Calculations on the solute Co on the (111) surface of Cu [Fm-3m] (unreconstructed, with the A step (close-packed, with a square microfacet), on the vicinal (557) surface with terraces 12.4 Å wide, one Co per 7.6 Å of step, with Co in place of a top-layer Cu atom in the terrace's middle) with PBEsol (remark: converged only to about 0.04 eV) yield a ΔΦ relative to the clean surface of 0.06 eV.
With PBEsol, we obtain for the solute Ag on the (110) surface of W [Im-3m] (unreconstructed, with the step along [1-11], on the vicinal (5 4 -1) surface with terraces 11.6 Å wide, one Ag per 8.2 Å of step, with Ag as an adatom on the terrace) (remark: converged only to about 0.04 eV) a ΔΦ relative to the clean surface of -0.33 eV.
With PBEsol, we obtain for H atom adsorption on the (111) surface of Ir [#225] (stepped (332) slab, no reconstruction, step type: B (close-packed, triangular microfacet), terrace width: 12.5 Å, coverage: 1 H per 8.1 Å of step, site: step, bonded neighbors: 1 edge Ir) (remark: converged only to about 0.04 eV) a ΔΦ relative to the clean surface of 0.06 eV.
Calculations on Cl atom adsorption on the (111) surface of Co [#225] (fcc-site Cl* at the step with bonds to 2 Co(edge) and 1 Co(terrace), 1 Cl* per 7.3 Å of close-packed B step (triangular microfacet), unreconstructed vicinal (332), 11.3 Å terraces) with PBEsol (remark: converged only to about 0.04 eV) yield a ΔΦ relative to the clean surface of 0.00 eV.